DFT results

[r2SCAN-D4//ωB97X-D3(BJ)] gaseous TiCl3(NEtMe), name: trichloro(ethylmethylamido)titanium (remark: not checked against measurements; the ion is at best metastable): adiabatic ionization energy = 8.40 eV
[CCSD(T)//ωB97X-D3(BJ)] gaseous Zn(NEt2), name: (diethylamido)zinc (remark: not checked against measurements; the ion is at best metastable): adiabatic ionization energy = 7.23 eV
[ωB97M-V//ωB97X-D3(BJ)] gaseous RuFCl2, name: dichlorofluororuthenium (remark: not checked against measurements; a ground state's spin is unsure): adiabatic ionization energy = 10.02 eV
[ωB97M-V//ωB97X-D3(BJ)] gaseous NO3, name: the neutral radical of the nitrato ligand (remark: not checked against measurements): adiabatic ionization energy (the cation is in loosely held pieces) = 11.49 eV, vertical electron affinity = 3.73 eV, anion vertical detachment energy = 4.23 eV
[r2SCAN-D4//ωB97X-D3(BJ)] gaseous CHF2CN, name: difluoroacetonitrile: adiabatic ionization energy = 12.56 eV
[ωB97M-V//ωB97X-D3(BJ)] gaseous ZnBr2, name: zinc dibromide (remark: not checked against measurements): adiabatic ionization energy = 10.75 eV, vertical electron affinity = 0.31 eV, adiabatic electron affinity = 1.21 eV, anion vertical detachment energy = 2.39 eV
[CCSD(T)//ωB97X-D3(BJ)] gaseous GaHI2, name: hydridodiiodogallium (remark: not checked against measurements): adiabatic ionization energy = 9.30 eV, adiabatic electron affinity = 1.56 eV
[CCSD(T)//ωB97X-D3(BJ)] gaseous ScF3, name: scandium trifluoride: adiabatic ionization energy = 13.32 eV
[PBE0-D3(BJ)//ωB97X-D3(BJ)] gaseous Fe(C6H6), name: (benzene)iron (remark: not checked against measurements; a structure keeps a stray imaginary mode): adiabatic ionization energy = 5.57 eV
[CCSD(T)//ωB97X-D3(BJ)] gaseous TiF2(NMe2), name: (dimethylamido)difluorotitanium (remark: not checked against measurements): adiabatic ionization energy = 7.41 eV, vertical electron affinity = 0.45 eV
[B2GP-PLYP-D3(BJ)//ωB97X-D3(BJ)] gaseous ZrF4, name: zirconium tetrafluoride (remark: not checked against measurements): adiabatic ionization energy = 14.03 eV, adiabatic electron affinity = 0.55 eV, anion vertical detachment energy = 1.83 eV
[r2SCAN-D4//ωB97X-D3(BJ)] gaseous AsHCl2, name: dichloroarsine (remark: not checked against measurements): adiabatic ionization energy = 9.87 eV, adiabatic electron affinity = 1.83 eV, anion vertical detachment energy = 3.68 eV
[PBE0-D3(BJ)//ωB97X-D3(BJ)] gaseous GaMe2(NEt2), name: (diethylamido)dimethylgallium (remark: not checked against measurements): adiabatic ionization energy = 7.10 eV
[ωB97M-V//ωB97X-D3(BJ)] gaseous SnCl2(NHtBu), name: (tert-butylamido)dichlorotin (remark: not checked against measurements): adiabatic ionization energy = 7.66 eV
[PBE0-D3(BJ)//ωB97X-D3(BJ)] gaseous GeClI3, name: chlorotriiodogermane (remark: not checked against measurements): adiabatic ionization energy = 9.18 eV, adiabatic electron affinity = 2.64 eV
[ωB97M-V//ωB97X-D3(BJ)] gaseous GaH(NiPr2), name: (diisopropylamido)hydridogallium (remark: not checked against measurements): adiabatic ionization energy = 5.84 eV
[CCSD(T)//ωB97X-D3(BJ)] gaseous TeH(NEtMe), name: (ethylmethylamido)hydridotellurium (remark: not checked against measurements; the ion is at best metastable): adiabatic ionization energy = 7.44 eV
[ωB97M-V//ωB97X-D3(BJ)] gaseous CF3CF2CFOCFCF2 (remark: not checked against measurements): adiabatic ionization energy = 8.04 eV
[B2GP-PLYP-D3(BJ)//ωB97X-D3(BJ)] gaseous IrF3(OH), name: trifluoro(hydroxo)iridium (remark: not checked against measurements; a ground state's spin is unsure): adiabatic ionization energy = 11.09 eV
[r2SCAN-D4//ωB97X-D3(BJ)] gaseous Ni(NH2)2, name: diamidonickel (remark: not checked against measurements; a ground state's spin is unsure): adiabatic ionization energy = 8.07 eV
[ωB97M-V//ωB97X-D3(BJ)] gaseous TiCl(OtBu), name: (tert-butoxo)chlorotitanium (remark: not checked against measurements): adiabatic ionization energy = 6.93 eV
[PBE0-D3(BJ)//ωB97X-D3(BJ)] gaseous W(CO)2(PH3), name: dicarbonyl(phosphine)tungsten (remark: not checked against measurements; a ground state's spin is unsure): adiabatic ionization energy = 7.12 eV
[ωB97M-V//ωB97X-D3(BJ)] gaseous RuMeF2, name: difluoro(methyl)ruthenium (remark: not checked against measurements; a ground state's spin is unsure): adiabatic ionization energy = 9.76 eV
[PBE0-D3(BJ)//ωB97X-D3(BJ)] gaseous GeCl3(NEtMe), name: trichloro(ethylmethylamino)germane (remark: not checked against measurements; the ion is at best metastable): adiabatic ionization energy = 8.20 eV